Simulation summary

* Al4B2N4AsP (Cm), with the lattice vectors of Ga4B2N4AsP: DFT (r2SCAN) mean nearest-neighbour distance 1.812 Å, average Al-site bond length (3 nearest neighbors) 1.963 Å
* layered perovskite K2SrTa2O7, under uniaxial strain of -3% in the [110] direction, other dimensions fixed: hybrid DFT (HSE06) mean nearest-neighbour distance 2.127 Å, shortest O–neighbor distance in the first coordination shell 1.849 Å, maximum first-shell O–neighbour separation r_max 2.118 Å
* MnRh2Pt6 (C2/m), with the lattice vectors of MnRh2Ni6: DFT (PBEsol) mean nearest-neighbour distance 2.469 Å, average Pt-site bond length (12 nearest neighbors) 2.528 Å
* HgSiSbAs (I212121), on the lattice of CdSiSbAs: DFT (r2SCAN) mean nearest-neighbour distance 2.521 Å, average Hg-site bond length (4 nearest neighbors) 2.736 Å
* PtZn8 (I4/mmm), (001) biaxial strain, ε_∥ = +2%, ε_⊥ = 0: DFT (r2SCAN) mean nearest-neighbour distance 2.720 Å, shortest Zn–neighbor distance in the first coordination shell 2.718 Å, maximum first-shell Zn–neighbour separation r_max 2.787 Å
* Pd2Co3Pt2Ni (I-4m2), with the lattice vectors of Fe2Co3Pt2Ni: DFT (PBEsol) mean nearest-neighbour distance 2.547 Å, average Pd-site bond length (12 nearest neighbors) 2.565 Å
* Au2Ag6Bi (Immm), applied [100]–[001] shear of +0.75%: DFT (r2SCAN) mean nearest-neighbour distance 2.852 Å, shortest Au–neighbor distance in the first coordination shell 2.908 Å, maximum first-shell Au–neighbour separation r_max 3.093 Å
* NaCrO2 (C2/m), with the lattice vectors of InCrO2: DFT (PBEsol) mean nearest-neighbour distance 2.060 Å, average Na-site bond length (2 nearest neighbors) 2.234 Å
* Re3Pt (Pm-3m), with the lattice vectors of Mn3Pt: DFT (PBEsol) mean nearest-neighbour distance 2.545 Å, average Re-site bond length (12 nearest neighbors) 2.545 Å
* MgCuZn2Se4 (I-42m), under uniaxial strain of +2% in the [100] direction, other dimensions fixed: DFT (r2SCAN) mean nearest-neighbour distance 2.447 Å, shortest Cu–neighbor distance in the first coordination shell 2.412 Å, maximum first-shell Cu–neighbour separation r_max 2.412 Å
* TaW4MoC6 (P3m1), with the lattice vectors of TaW4MoN6: DFT (r2SCAN) mean nearest-neighbour distance 2.010 Å, average C-site bond length (4 nearest neighbors) 2.048 Å
* chalcopyrite MgSiAs2 (I-42d), +1.5% shear strain between [100] and [001]: hybrid DFT (HSE06) mean nearest-neighbour distance 2.418 Å, shortest Si–neighbor distance in the first coordination shell 2.351 Å, maximum first-shell Si–neighbour separation r_max 2.361 Å